Al on In's site near the interface of amorphous Al2O3 on bixbyite In2O3(001), 6.6 Å into the bixbyite In2O3 from interface 1
functional: r²SCAN
remark: one site in one model; the same calculation in HSE06 missed its lab check
transition level above valence band of bixbyite In2O3 (+2/0): 0.16 eV